Calculated properties

DFT (PBEsol) gives a (101̄1) slab of Y₃Co₂ [P3̄m1, trigonal] (film thickness 9.8 Å) an average DOS within approximately ±0.2 eV of the Fermi level of 0.775 states/eV per atom.
DFT (r2SCAN) predicts that a neutral Se-on-Pb antisite (Se_Pb) in HPbSeBr [C2/m, monoclinic] (supercell size: 24 atoms) has a calculated largest gap near EF of 1.838 eV and a calculated energy of the lowest unoccupied state relative to the highest occupied state of 1.838 eV.